DFT results

- unsupported 2-cation-layer slab model of the brookite TiO2 (111) surface, indexed on a 9.2 × 5.4 × 5.1 Å cell, bare: LDA on r2SCAN+rVV10 geometries (remark: not checked against measurements) surface energy γ (mean of both faces) 1.12 J/m2, absolute electrostatic potential energy difference between the vacuum regions on either side of the slab 0.10 eV
- a free-standing (110) film of 8 cation layers cut from monoclinic (P21/c) Hf0.5Zr0.5O2, Hf and Zr in alternate planes, bare: one-shot HSE06 on r2SCAN+rVV10 orbitals and geometries (remark: not checked against measurements) surface energy γ (mean of both faces) 1.44 J/m2, energy with respect to the bulk monoclinic (P21/c) phase 430.2 meV per cation, bulk energy difference ΔE, parent phase minus monoclinic (P21/c) phase 0.1 meV per cation